First-principles data

C₂₁H₃₆O₈ (P1); r2SCAN+rVV10; nearest neighbours (H–O) 0.97 Å; nearest neighbours (C–H) 1.09 Å; nearest neighbours (C–O) 1.21 Å; nearest neighbours (C–C) 1.49 Å
La₂FePtSi₄ (Amm2); r2SCAN; plasma frequency 2.17 eV; rms Fermi velocity 2.32 ×10⁵ m/s; resistivity times mean free path 26.6 ×10⁻¹⁶ Ω m²; lowest plasma frequency 1.89 eV; highest plasma frequency 2.47 eV; resistivity times mean free path along best axis 22.6 ×10⁻¹⁶ Ω m²